{"formula": "hexafluoroacetylacetone (enol) adsorbed on bare Cu2O(111)", "case": "coverage 0.81 per nm², reacted: split into C5HO2F6 (on Cu) and H (on O), 1 O-H bond opened", "xc": "RPBE-D3//r2SCAN+rVV10", "remark": "not checked against measurements; other products may be lower", "reaction energy for chemisorption from the gas, with reaction at the surface (negative = exothermic) [eV]": -1.31}
{"formula": "trimethylchlorosilane adsorbed on clean RuO2(110)", "case": "coverage 0.85 per nm², reacted: split into SiC3H9 (on O) and Cl (on Ru), 1 Si-Cl bond opened", "xc": "r2SCAN+rVV10", "remark": "this method missed its lab check; the slab's magnetism is unchecked; the slab's magnetism is probably much exaggerated; other products may be lower", "reaction energy for chemisorption from the gas, with reaction at the surface (negative = exothermic) [eV]": -2.54}
{"formula": "GaMe3 adsorbed on fluorinated rutile TiO2(110), with 5.2 terminal F and 5.2 bridging F per nm²", "case": "coverage 0.87 per nm², reacted: split into GaCH3 (on F and O) and C2H6 (unbound), 2 Ga-C bonds opened and 1 C-C bond formed", "xc": "r2SCAN+rVV10", "remark": "not checked against measurements; depends on the slab's thickness; the surface is metastable, as it has a lower form; other products may be lower", "reaction energy for chemisorption from the gas, with reaction at the surface (negative = exothermic) [eV]": -3.07}
{"formula": "MeCHO adsorbed on α-cristobalite SiO2(101) with 2.4 OSiMe3 and 2.4 OH per nm²", "case": "coverage 0.61 per nm², reacted: C3H7O (with CH3 from the surface, on Si)", "xc": "rev-vdW-DF2//r2SCAN+rVV10", "remark": "not checked against measurements; one of several forms of this termination; other products may be lower", "reaction energy for chemisorption from the gas, with reaction at the surface (negative = exothermic) [eV]": -1.79}
{"formula": "HF on bare alpha-Al2O3(0001)", "case": "coverage 0.73 per nm², reacted: split into F (on Al) and H (on O), 1 F-H bond opened", "xc": "RPBE-D3//r2SCAN+rVV10", "remark": "not checked against measurements", "reaction energy for chemisorption from the gas, with reaction at the surface (negative = exothermic) [eV]": -2.26}
{"formula": "XeF2 on Si0.5Ge0.5(100) whose Si–Ge dimers carry OH on Si and H on Ge, alternating sides along the row", "case": "coverage 0.82 per nm², reacted: split into Xe (unbound), F (on Ge) and F (on Si), 2 Xe-F bonds opened", "xc": "HSE06-D3//r2SCAN+rVV10", "remark": "not checked against measurements; one random arrangement of the alloy; other products may be lower", "reaction energy for chemisorption from the gas, with reaction at the surface (negative = exothermic) [eV]": -6.45}
{"formula": "adsorption system of HI on hydroxylated HfO2(-111) (monoclinic phase), 2.3 terminal and 2.3 bridging OH nm^-2", "case": "coverage 0.76 per nm², reacted: split into I (on Hf) and H (on O), 1 I-H bond opened", "xc": "r2SCAN+rVV10", "remark": "not checked against measurements; other products may be lower", "reaction energy for chemisorption from the gas, with reaction at the surface (negative = exothermic) [eV]": -1.68}
{"formula": "Zr(NMe2)4 adsorbed on Ge(100)-(2×1), with one Cl on each dimer atom", "case": "coverage 0.78 per nm², reacted: ZrC8H24N4Cl (with Cl from the surface, on Ge)", "xc": "RPBE-D3//r2SCAN+rVV10", "remark": "not checked against measurements; other products may be lower", "reaction energy for chemisorption from the gas, with reaction at the surface (negative = exothermic) [eV]": -0.97}
{"formula": "SiHMe3 adsorbed on bare C54-TiSi2(001)", "case": "coverage 0.64 per nm², reacted: split into SiC3H9 (on Si and Ti) and H (on Si and Ti), 1 Si-H bond opened", "xc": "optB88-vdW", "remark": "not checked against measurements; the thin slab distorts; the surface is metastable, as it has a lower form; other products may be lower", "reaction energy for chemisorption from the gas, with reaction at the surface (negative = exothermic) [eV]": -0.97}
{"formula": "O2 adsorbed on bare θ-TaN(0001), ending in Ta", "case": "coverage 1.12 per nm², reacted: split into 2 × O (on Ta), 1 O-O bond opened", "xc": "rev-vdW-DF2", "remark": "the same calculation in r2SCAN+rVV10 missed its lab check; the surface is metastable, as it has a lower form", "reaction energy for chemisorption from the gas, with reaction at the surface (negative = exothermic) [eV]": -11.07}
{"formula": "InMe3 adsorbed on Ir(111), with a quarter layer of O in fcc hollows (2×2)", "case": "coverage 0.98 per nm², reacted: split into InCH3 (on Ir) and 2 × CH3 (on Ir), 2 In-C bonds opened", "xc": "vdW-DF2", "remark": "not checked against measurements; other products may be lower", "reaction energy for chemisorption from the gas, with reaction at the surface (negative = exothermic) [eV]": -2.45}
{"formula": "pyridine adsorbed on Si(100)-(2×1), with one F on each dimer atom", "case": "coverage 0.85 per nm², reacted: its N on 1 Si, 1 of its C on 1 Si, inserted into a surface bond, and in the surface 1 Si-Si bond opened", "xc": "ωB97M-V//r2SCAN+rVV10", "remark": "not checked against measurements; other products may be lower", "reaction energy for chemisorption from the gas, with reaction at the surface (negative = exothermic) [eV]": -0.78}
{"formula": "AlCl3-adsorbed hydroxylated wurtzite ZnO(0001) slab with 5.6 bridging OH/nm²", "case": "coverage 0.92 per nm², reacted: split into AlCl2 (on O and Zn) and Cl (on Zn), 1 Al-Cl bond opened", "xc": "RPBE-D3//r2SCAN+rVV10", "remark": "not checked against measurements; the slab has an unscreened polarization field; counts from the monomer, though the vapour can be largely dimers; other products may be lower", "reaction energy for chemisorption from the gas, with reaction at the surface (negative = exothermic) [eV]": -4.62}
{"formula": "SO2 on clean Mo(110)", "case": "coverage 0.89 per nm², reacted: split into 2 × O (on Mo) and S (on Mo), 2 S-O bonds opened", "xc": "r2SCAN+rVV10", "remark": "this method missed its lab check; other products may be lower", "reaction energy for chemisorption from the gas, with reaction at the surface (negative = exothermic) [eV]": -9.20}
{"formula": "trisilylamine adsorbed on amorphous InGaZnO4 with 6.9 OH per nm²", "case": "coverage 0.86 per nm², reacted: split into Si3NH8 (on O) and H (on Ga), 1 Si-H bond opened", "xc": "RPBE-D3//r2SCAN+rVV10", "remark": "not checked against measurements; one small patch, and a learned potential made the glass; the surface is metastable, as it has a lower form; other products may be lower", "reaction energy for chemisorption from the gas, with reaction at the surface (negative = exothermic) [eV]": -1.93}
{"formula": "RuO4 adsorbed on a free monolayer of MoS2, with one top S in 16 missing", "case": "coverage 0.72 per nm², reacted: split into RuO3 (unbound) and O (on Mo), 1 Ru-O bond opened", "xc": "HSE06-D3//r2SCAN+rVV10", "remark": "not checked against measurements; other products may be lower", "reaction energy for chemisorption from the gas, with reaction at the surface (negative = exothermic) [eV]": -3.49}
{"formula": "ZnEt2 adsorbed on Ru(0001), with a quarter layer of O in hcp hollows (2×2)", "case": "coverage 0.57 per nm², reacted: split into ZnC2H5 (on Ru) and C2H5 (on Ru), 1 Zn-C bond opened", "xc": "vdW-DF2", "remark": "not checked against measurements; other products may be lower", "reaction energy for chemisorption from the gas, with reaction at the surface (negative = exothermic) [eV]": -1.05}
{"formula": "methanol on clean Ta(110)", "case": "coverage 0.81 per nm², reacted: split into CH3O (on Ta) and H (on Ta), 1 O-H bond opened", "xc": "r2SCAN+rVV10", "remark": "this method missed its lab check; other products may be lower", "reaction energy for chemisorption from the gas, with reaction at the surface (negative = exothermic) [eV]": -3.76}
{"formula": "ZrCl4 on bare CoSi2(111) terminated by a Si-Co-Si trilayer", "case": "coverage 0.91 per nm², reacted: split into ZrCl3 (on Co and Si) and Cl (on Co and Si), 1 Zr-Cl bond opened", "xc": "r2SCAN+rVV10", "remark": "not checked against measurements; other products may be lower", "reaction energy for chemisorption from the gas, with reaction at the surface (negative = exothermic) [eV]": -1.79}
{"formula": "SiH4 on bare alpha-MoO3(010)", "case": "coverage 0.77 per nm², reacted: split into SiH2 (on O) and H2 (unbound), 2 Si-H bonds opened and 1 H-H bond formed", "xc": "RPBE-D3//r2SCAN+rVV10", "remark": "not checked against measurements; electrons probably enter the slab's conduction band, so it's sensitive to the cell and method; other products may be lower", "reaction energy for chemisorption from the gas, with reaction at the surface (negative = exothermic) [eV]": -1.46}
{"formula": "InMe3 adsorbed on bare bixbyite In2O3(111)", "case": "coverage 0.56 per nm², reacted: split into InC2H6 (on O) and CH3 (on O), 1 In-C bond opened", "xc": "RPBE-D3//r2SCAN+rVV10", "remark": "not checked against measurements; electrons probably enter the slab's conduction band, so it's sensitive to the cell and method; other products may be lower", "reaction energy for chemisorption from the gas, with reaction at the surface (negative = exothermic) [eV]": -2.08}
{"formula": "SiH2Cl2 adsorbed on bare β-Mo2N(001)", "case": "coverage 0.69 per nm², reacted: split into SiH (on Mo), H (on Mo) and 2 × Cl (on Mo), 1 Si-H and 2 Si-Cl bonds opened", "xc": "vdW-DF2", "remark": "the same calculation in r2SCAN+rVV10 missed its lab check; the surface is metastable, as it has a lower form; other products may be lower", "reaction energy for chemisorption from the gas, with reaction at the surface (negative = exothermic) [eV]": -3.14}
{"formula": "HCl adsorbed on GaN(10-10) with one OH on each top Ga and one H on each top N", "case": "coverage 1.01 per nm², reacted: split into Cl (unbound) and H (on O), 1 Cl-H bond opened", "xc": "HSE06-D3//r2SCAN+rVV10", "remark": "not checked against measurements", "reaction energy for chemisorption from the gas, with reaction at the surface (negative = exothermic) [eV]": -0.99}
{"formula": "adsorbed F2 on clean Pnma NiSi(010), with b the shortest cell edge", "case": "coverage 0.89 per nm², reacted: split into 2 × F (on Si), 1 F-F bond opened", "xc": "RPBE", "remark": "not checked against measurements; the thin slab distorts; the surface is metastable, as it has a lower form", "reaction energy for chemisorption from the gas, with reaction at the surface (negative = exothermic) [eV]": -8.41}